Compound  Symmetry  System  Theory  Remark  Top optical phonon [cm-1]
tetragonal SrPtSn2Si  I4mm, no. 107  on the lattice of BaPtSn2Si  GGA-PBEsol  without LO-TO splitting  343
BaTiNb2O8  C2/m  -  SevenNet-l3i5+D3(BJ) (machine-learned potential)  without LO-TO splitting  873